First-principles data

Sr4PbSe5 (space group I4/m), (100) surface, 4.9 Å film
functional: r²SCAN+rVV10
calculated band gap: 1.2 eV

Sr₂ZnSb₂ (space group Cmc2₁), (100) surface plane, film thickness 6.9 Å
functional: DFT (PBEsol)
calculated lowest direct bandgap: 0.418 eV

KNa2Sb (space group Fm-3m), (110) surface, 10.9 Å film
functional: rev-vdW-DF2
ionisation energy: 3.3 eV

La5RuSn2, (010) film, about 12 Å thick (on the ordered crystal's own axes), with Y for the outermost La
functional: SG4
work function Φ: 3.1 eV

InGa₃Al₂As₆ (space group C2), (100) surface plane, film thickness 18.2 Å
functional: HSE06 hybrid DFT
mean nearest-neighbour distance: 2.463 Å
film thickness measured between the outermost atomic centers: 17.00 Å
shortest interatomic distance d_min: 2.424 Å

Rb₂AlInAs₂O (space group P1)
functional: DFT (PBEsol)
average volume per atom: 25 Å³ per atom

LaYZn₂In₂ (space group P3̄m1), (112̄0) surface plane, film thickness 7.0 Å
functional: PET-MAD-S 1.6 (machine-learned potential)
E_surf: 1.2 J m-2

GaS₂ (space group P1̄), two-dimensional crystal, 2L
functional: vdW-DF-cx
ionisation energy: 4.8 eV

Cs₂LaAgI₆, (101̄0) surface slab, t ≈ 7 Å, outermost I atoms replaced with Cl
functional: DFT (PBEsol)
electron affinity χ: 2.2 eV

rhombohedral Sb₂Te₃, Cu replacing Sb, 12.5% Cu-doped
functional: r²SCAN+rVV10
calculated widest band gap in the vicinity of the Fermi level: 0.579 eV
calculated occupied-unoccupied gap: 0.000 eV
expt.: undoped Sb2Te3 (R-3m): band gap = 0.3 eV (300 K)

PtAg₃Cu₄ (space group Pmm2)
functional: r2SCAN meta-GGA
cell length a: 3.849 Å
unit-cell edge length b: 3.973 Å
lattice parameter c: 7.423 Å

Hg3ZrSe2Cl6 (space group P21/c), Ga substituting for Hg (site 1 of 2), 16.7% Ga
functional: r²SCAN+D3(BJ)
remark: doubtful: a label or description may not fit the structure that was computed
average distance from the dopant site to its 2 nearest neighbors: 2.589 Å

Pt₂PdAl (space group P4/mbm)
functional: BEEF-vdW
DOS near E_F (about ±0.4 eV): 0.605 states/eV per atom

Pt₂Pd₇ (space group P3̄1m), (112̄0) surface plane, film thickness 9.5 Å
functional: DFT (PBEsol)
work function Φ: 5.2 eV

TaSn₃S₆Se₂ (space group Pm)
functional: rVV10
DOS near E_F (about ±0.4 eV): 0.213 states/eV per atom
Hill-averaged shear modulus G_H: 18.27 GPa
Hill Young's modulus E_H: 46.55 GPa
ν_H: 0.274

Sc₄Sn₂S₇N (space group Fmm2), near pair
functional: DFT (PBEsol)
remark: doubtful: the average over energy may be far from the value at the Fermi level itself, and can even change the other way
DOS near E_F (about ±0.4 eV): 0.280 states/eV per atom